{"formula": "W(110) (clean) vs. a-SiO2 (4.1 OH nm⁻²)", "case": "initial uptake of tricarbonyl(trimethylenemethane)ruthenium after the inhibitor aniline (100 Pa; a layer with a one-molecule gap in each cell wherever it stays), 10 Pa precursor partial pressure", "xc": "transition-state theory on optB88-vdW//r2SCAN+rVV10 (no better than guessing on published processes)", "remark": "r2SCAN+rVV10 missed its lab check on sticking probabilities; first steps on ideal surfaces, not a film's selectivity; one patch of a glass that a learned potential made; the limits are for a further step that takes 1 s or no time; the reference surface relaxed to a lower form; the slab has a lower form; this approach missed its lab check on selectivity; uptake on W(110) may be too high", "log10 uptake-rate ratio, W(110) over SiO2, at 250 °C (lower bound)": 4.7, "log10 uptake-rate ratio, W(110) over SiO2, at 350 °C (lower bound)": 4.8, "upper estimate of log10 of the uptake rate on W(110) relative to SiO2 at 250 °C": 6.9, "upper estimate of log10 of the uptake rate on W(110) relative to SiO2 at 350 °C": 8.7}